{"compound": "Ru(0001), with a full layer of H in fcc hollows", "system": "surface Ru atom (bonded to 3 H and 9 Ru, and to B of the adsorbate; 0.1 Å above the adsorbate-free surface's top heavy atom; one of 3 alike) beside intact adsorbed BH3, coverage 0.99 per nm²", "method": "r2SCAN+rVV10", "remark": "a bond of the surface opens", "distance from Ru to its nearest bonded H neighbour [angstrom]": 1.71, "largest bonded Ru–H distance [angstrom]": 1.85, "shortest Ru–Ru bond length [angstrom]": 2.66, "maximum Ru–Ru bond length [angstrom]": 2.74, "Ru–B bond length to the adsorbate [angstrom]": 2.29}